DFT results

formula	space group	functional	remark	result	experiment
rhombohedral neodymium aluminate (NdAlO3)	R-3c, #167	HSE	-	electronic permittivity 4.07; refractive index 2.02; birefringence 0.025; reflectance below the gap 0.114; electronic polarisability 6.41 Å³ per formula unit	-
monoclinic thallium metaphosphate (TlPO3)	P21/c, #14	r²SCAN	-	electronic permittivity 3.21; ionic permittivity 11.0; refractive index 1.79; birefringence 0.053; reflectance below the gap 0.080; electronic polarisability 8.29 Å³ per formula unit	-
MnZr4(PO4)6	R-3	HSE	-	electronic permittivity 2.81; refractive index 1.68; birefringence 0.010; reflectance below the gap 0.064; electronic polarisability 44.8 Å³ per formula unit	-
tetragonal ZnBa2Te2F2	P-4m2, #115	HSE	-	electronic permittivity 5.06; refractive index 2.25; birefringence 0.282; reflectance below the gap 0.148; electronic polarisability 25.3 Å³ per formula unit	-
orthorhombic NbPr3O7	Cmcm, #63	r²SCAN	has imaginary modes	electronic permittivity 4.67; refractive index 2.16; birefringence 0.019; reflectance below the gap 0.135; electronic polarisability 21.2 Å³ per formula unit; highest polar longitudinal frequency 687 cm-1	-
cubic Ti8CaSr7O24	Pm-3m, #221	r²SCAN	has imaginary modes	electronic permittivity 5.63; refractive index 2.37; birefringence 0.000; reflectance below the gap 0.166; electronic polarisability 68.8 Å³ per formula unit; highest polar longitudinal frequency 787 cm-1	-
orthorhombic MoCaSr2N4	Pmn21, #31	HSE	-	electronic permittivity 4.60; refractive index 2.15; birefringence 0.040; reflectance below the gap 0.133; electronic polarisability 19.2 Å³ per formula unit	-
monoclinic Zr2ThF12	C2/m, #12	HSE	-	electronic permittivity 2.45; refractive index 1.57; birefringence 0.022; reflectance below the gap 0.049; electronic polarisability 16.1 Å³ per formula unit	-
monoclinic PbGeP2O8	C2/c, #15	r²SCAN	-	electronic permittivity 3.22; ionic permittivity 16.0; refractive index 1.79; birefringence 0.039; reflectance below the gap 0.081; electronic polarisability 15.3 Å³ per formula unit	-
triclinic Sn2CaO5	P-1, #2	HSE	-	electronic permittivity 3.69; refractive index 1.92; birefringence 0.054; reflectance below the gap 0.099; electronic polarisability 11.8 Å³ per formula unit	-
orthorhombic YMgO4B	Pnma, #62	HSE	-	electronic permittivity 2.98; refractive index 1.73; birefringence 0.028; reflectance below the gap 0.071; electronic polarisability 7.62 Å³ per formula unit	-
monoclinic SmK2P2S7	C2, #5	HSE	-	electronic permittivity 3.97; refractive index 1.99; birefringence 0.270; reflectance below the gap 0.110; electronic polarisability 37.1 Å³ per formula unit	-
orthorhombic SrRbCl3	Pnma, #62	HSE	-	electronic permittivity 2.43; refractive index 1.56; birefringence 0.007; reflectance below the gap 0.048; electronic polarisability 12.5 Å³ per formula unit	-
triclinic barium hexatitanate (BaTi6O13)	P-1, #2	HSE	-	electronic permittivity 5.09; refractive index 2.26; birefringence 0.076; reflectance below the gap 0.149; electronic polarisability 31.7 Å³ per formula unit	-
tetragonal BeHgS2	I-42d, #122	r²SCAN	-	electronic permittivity 6.67; ionic permittivity 8.22; refractive index 2.58; birefringence 0.151; reflectance below the gap 0.195; electronic polarisability 12.0 Å³ per formula unit	-
antifluorite potassium selenide	Fm-3m, #225	HSE	-	electronic permittivity 3.02; refractive index 1.74; birefringence 0.000; reflectance below the gap 0.073; electronic polarisability 10.7 Å³ per formula unit	-
triclinic CdC2O2N2H6I2	P-1, #2	r²SCAN and r²SCAN+rVV10	-	electronic permittivity 3.16; ionic permittivity 2.97; refractive index 1.78; birefringence 0.124; reflectance below the gap 0.078; electronic polarisability 22.5 Å³ per formula unit	-
monoclinic CrSiF6·4H2O	P21/c, #14	r²SCAN+U+rVV10 and HSE06	-	electronic permittivity 2.07; ionic permittivity 3.00; refractive index 1.44; birefringence 0.045; reflectance below the gap 0.032; electronic polarisability 11.1 Å³ per formula unit	-
tetragonal Nb2AgLaO7	I-4m2, #119	HSE	-	electronic permittivity 4.28; refractive index 2.07; birefringence 0.014; reflectance below the gap 0.121; electronic polarisability 20.2 Å³ per formula unit	-
CaAs2O6	P63/mcm	r²SCAN	-	electronic permittivity 3.33; ionic permittivity 6.09; refractive index 1.82; birefringence 0.165; reflectance below the gap 0.085; electronic polarisability 10.8 Å³ per formula unit	CaAs2O6 (P-31m): refractive index = 1.635 (at 589 nm, greatest principal value)
orthorhombic lutetium scandate (LuScO3)	Pnma, #62	HSE	-	electronic permittivity 4.09; refractive index 2.02; birefringence 0.047; reflectance below the gap 0.114; electronic polarisability 7.21 Å³ per formula unit	-
orthorhombic PdNiSrO4	Imma, #74	HSE	-	electronic permittivity 5.14; refractive index 2.27; birefringence 0.465; reflectance below the gap 0.150; electronic polarisability 12.6 Å³ per formula unit	-
orthorhombic Cu3Sr2O5	Cmmm, #65	HSE	-	electronic permittivity 4.70; refractive index 2.17; birefringence 0.532; reflectance below the gap 0.136; electronic polarisability 17.3 Å³ per formula unit	-
K3SbS4	I-43m	HSE	-	electronic permittivity 3.68; refractive index 1.92; birefringence 0.000; reflectance below the gap 0.099; electronic polarisability 25.3 Å³ per formula unit	-